According to r2SCAN, CuLi2H3 (C2/c) has an average electron effective mass of 0.31 m0.
At the r2SCAN level, AuRu2Y4 (R-3m) shows an E_form of -0.5 eV/atom.
According to r2SCAN, GaMgSc2N (P4/mmm) has a main component V_zz of the EFG tensor at N of 1.76 ×10²¹ V/m², an EFG asymmetry parameter η at the N site of 0.00, a magnitude of C_Q(N) of 0.871 MHz and a highest zero-field quadrupole resonance frequency of the N nuclei of 0.654 MHz.
According to r2SCAN, Ru3Ir5 (Cmmm) has a free-carrier plasma frequency of 9.23 eV, a root-mean-square Fermi velocity of 7.20 ×10⁵ m/s, a product of resistivity and mean free path of 4.37 ×10⁻¹⁶ Ω m², a smallest principal plasma frequency of 9.11 eV, a ħω_p (max) of 9.38 eV and a ρλ product along the best axis of 4.25 ×10⁻¹⁶ Ω m².
According to r2SCAN, Ni5ScP2 (Immm) has a magnetization of 0.12 T and a spin polarisation at the Fermi level of -22 %.
At the r2SCAN level, Ca5UN4 (C2/m) shows an effective hole mass parallel to a of 3.1 m0, an effective hole mass parallel to b of 5.5 m0 and a m_h* (⊥ ab plane) of 26 m0.
According to r2SCAN+rVV10, Pt2La2Te (I4/mmm) has an E_form of -1.3 eV/atom.
According to r2SCAN, Mo3V3Nb2 (Immm) has a CIE L* of 83, a CIELAB a* of -1, a b* value of 4 and a colour coordinate C* (CIELAB) of 4.